* missing O atom near the interface of amorphous Y2O3 with amorphous SiO2, 1.3 Å into the amorphous Y2O3 from interface 1, total charge 0, reaction: among the atoms of the O vacancy + H2, a step that breaks Y-O, Y-H, Y-O and Y-H and forms Y-H, Y-O, Y-H and Y-H: HSE06 (remark: one path at one site in one model; an end point may not be fully relaxed; the path dips below its end; not checked against measurements) EFS − E(site⁰) − E(H2, gas) -1.76 eV
* missing O atom near the interface of amorphous HfO2 with amorphous SiO2, atomistic model 2, 1.2 Å into the amorphous SiO2 from interface 1, total charge 0, reaction: Si-Si + H2 → Si-H + H-Si: HISS (remark: one path at one site in one model; an end point may not be fully relaxed; may include a change elsewhere in the stack; the path dips below its end; the products have a lower arrangement; not checked against measurements) EFS − E(site⁰) − E(H2, gas) 0.40 eV